DFT results

VOTe (space group Pmmn, No. 59) | r²SCAN+rVV10 | E_exf: 23.2 meV/Å^2 | per-atom exfoliation energy: 44 meV/atom | monolayer DOS at EF: 0.35 per eV per atom | monolayer work function: 4.86 eV | net magnetic moment of the monolayer: 1.57 μB per formula unit
InLiP₂Se₆ (space group C2, No. 5) | r²SCAN+rVV10 | E_exf: 15.5 meV/Å^2 | per-atom exfoliation energy: 55 meV/atom | exfoliation energy from a more stable stacking: 15.9 meV/Å^2 | depth of the monolayer valence band maximum below the vacuum level: 6.03 eV
Mn₃PSe₈ (space group R3̄m, No. 166) | r²SCAN+rVV10 | E_exf: 19.7 meV/Å^2 | per-atom exfoliation energy: 71 meV/atom | exfoliation energy from a more stable stacking: 20.7 meV/Å^2 | depth of the monolayer valence band maximum below the vacuum level: 5.42 eV
Ce₃IBr₇ (space group P3m1, No. 156) | r²SCAN+rVV10 | E_exf: 8.7 meV/Å^2 | per-atom exfoliation energy: 54 meV/atom | monolayer work function: 3.90 eV | net magnetic moment of the monolayer: 4 μB per formula unit
NbS₂ (space group R3m, No. 160), layer: kind 2 of 3 | r²SCAN+rVV10 | E_exf: 23.9 meV/Å^2 | per-atom exfoliation energy: 78 meV/atom | exfoliation energy from a more stable stacking: 24.6 meV/Å^2 | monolayer DOS at EF: 0.64 per eV per atom | monolayer work function: 5.45 eV
PbBi2Te4 (space group R-3m) | r²SCAN+rVV10 | E_exf: 18.7 meV/Å^2 | per-atom exfoliation energy: 46 meV/atom | depth of the monolayer valence band maximum below the vacuum level: 5.60 eV
TaS₂ (space group P3̄m1, No. 164) | r²SCAN+rVV10 | E_exf: 22.9 meV/Å^2 | per-atom exfoliation energy: 75 meV/atom | monolayer DOS at EF: 0.48 per eV per atom | monolayer work function: 5.16 eV | monolayer thickness t (top to bottom atomic plane): 3.04 angstrom
Zr3TeCl7 (space group P3m1) | r²SCAN+rVV10 | E_exf: 9.6 meV/Å^2 | per-atom exfoliation energy: 40 meV/atom | exfoliation energy from a more stable stacking: 9.9 meV/Å^2
Pt₂Te (space group Cmcm, No. 63) | r²SCAN+rVV10 | E_exf: 36.6 meV/Å^2 | per-atom exfoliation energy: 95 meV/atom | monolayer DOS at EF: 0.65 per eV per atom | monolayer work function: 3.89 eV | monolayer thickness t (top to bottom atomic plane): 5.58 angstrom
Ce₂SeCl₂F₂ (space group R3̄m, No. 166) | r²SCAN+rVV10 | E_exf: 13.0 meV/Å^2 | per-atom exfoliation energy: 28 meV/atom | depth of the monolayer valence band maximum below the vacuum level: 5.71 eV | electron affinity (EA) of a single layer: 4.72 eV
RhPtSe₄ (space group P2/m, No. 10) | r²SCAN+rVV10 | E_exf: 46.0 meV/Å^2 | per-atom exfoliation energy: 182 meV/atom | monolayer DOS at EF: 0.94 per eV per atom | monolayer work function: 5.82 eV | net magnetic moment of the monolayer: 0.33 μB per formula unit
NiCa (space group P6₃/mmc, No. 194) | r²SCAN+rVV10 | E_exf: 55.8 meV/Å^2 | per-atom exfoliation energy: 185 meV/atom | monolayer DOS at EF: 0.66 per eV per atom | monolayer work function: 3.02 eV | net magnetic moment of the monolayer: 0.36 μB per formula unit
RhPBr₂ (space group P3m1, No. 156) | r²SCAN+rVV10 | E_exf: 19.5 meV/Å^2 | per-atom exfoliation energy: 53 meV/atom | vacuum level difference between the two sides of the monolayer: 0.53 eV | monolayer thickness t (top to bottom atomic plane): 4.91 angstrom
PbOHCl (space group C2/m, No. 12) | r²SCAN+rVV10 | E_exf: 29.4 meV/Å^2 | per-atom exfoliation energy: 79 meV/atom | depth of the monolayer valence band maximum below the vacuum level: 6.17 eV | electron affinity (EA) of a single layer: 2.20 eV
Bi₄Se₃S₃ (space group Pmc2₁, No. 26) | r²SCAN+rVV10 | E_exf: 30.3 meV/Å^2 | per-atom exfoliation energy: 139 meV/atom | E_exf (unrelaxed layer): 41.6 meV/Å^2
In₂Sb₂O₅Cl₂ (space group P1̄, No. 2) | r²SCAN+rVV10 | E_exf: 17.1 meV/Å^2 | per-atom exfoliation energy: 39 meV/atom | depth of the monolayer valence band maximum below the vacuum level: 6.99 eV | electron affinity (EA) of a single layer: 2.94 eV